Computed values

r2SCAN+rVV10 gives the reaction Ru(dmbd)(CO)3 → RuC9H10O3* (in which the surface's O-H bond parts; Ru(dmbd)(CO)3 = tricarbonyl(2,3-dimethylbutadiene)ruthenium) on hydroxylated monoclinic HfO2(-111), with 2.3 terminal OH and 2.3 bridging OH per nm² (1.31 nm² cell) (remark: not checked against measurements) an energy change of reaction from isolated reactants to adsorbed products of -1.12 eV.